[r2SCAN+rVV10] HfO₂ in the tetragonal P42/nmc phase with 6.25% cerium substitution on the cation sublattice, on a (111) polar-phase template at -1% epitaxial strain, in its own energetically favored orientation, one Hf₃₀Ce₂O₆₄ quasirandom configuration (remark: this method missed its lab check; the tetragonal cell is distorted, and is tetragonal only on average): average clamped static dielectric constant = 20.6, static ε^S33 in the film frame, fourfold axis at ~55° to the film normal = 14.7, smallest principal value of εr^S (static) = 14.3, intermediate principal static dielectric constant at constant strain = 14.9, highest principal static k value at fixed strain = 32.7
[transition-state theory on rev-vdW-DF2//r2SCAN+rVV10] bare W(110), reaction CoCp2 → C10H9Co* + H* (by C-H scission; CoCp2 = bis(cyclopentadienyl)cobalt), 1.13 nm² cell, gas at 10 Pa (remark: this method missed its lab check on sticking probabilities): log10 of the reactive sticking coefficient at 250 °C = 0.0
[DFT (PBEsol)] Al-doped rutile TiO₂ with 2 Al replacing Ti and 1 O vacancy per 8 formula units, most stable configuration found, (110)-oriented film pseudomorphic on MoO₂, P1 symmetry (remark: not checked against measurements): deformation energy vs. the unstressed lattice = 170.6 meV per formula unit, mean in-plane stress σ∥ (tension positive) = -5.7 GPa, in-plane film strain due to the basal lattice mismatch (positive if tensile) = 6.54 %, εin-plane imposed through lattice constant c (tensile strain positive) = -5.91 %
[RPBE//rev-vdW-DF2] the reaction SiHBr3* → SiBr3* + H* on Si-terminated C54-TiSi2(111) (remark: no saddle, as the path falls straight to the products; the reactant is unbound in this method, so this means little): energy barrier of the proposed pathway from the adsorbed reactant = 0.19 eV